First-principles data

compound & symmetry & system & method & remark & result \\
\hline
CaMnSi2O6 & R-3 & -3% uniaxial strain along [11-20], other dimensions held & r2SCAN+rVV10 & - & highest spin magnetic moment among all atomic sites 4.387 Bohr magnetons; strain energy Es 7.309 meV atom⁻¹; uniaxial normal stress (compression negative) -6.389 GPa \\
TaMo3Au2 & Amm2, No. 38 & - & EAM (force field) & doubtful: it relaxed to a cell whose proportions differ from the given one's by over 8% & lowest optical phonon frequency at Γ (imaginary shown as negative) 36.40 cm-1 \\
TiVZn4 & P4/mmm, No. 123 & - & r2SCAN & - & a-axis lattice constant 2.746 Å; c-axis lattice parameter 11.18 Å; calculated density 7.097 g/cm^3; average nearest-neighbor distance ⟨dNN⟩ 2.665 Å \\
ordered PbS0.8Se0.2 & R3m, No. 160 & - & PBEsol & - & theoretical energy gap 1.06 eV \\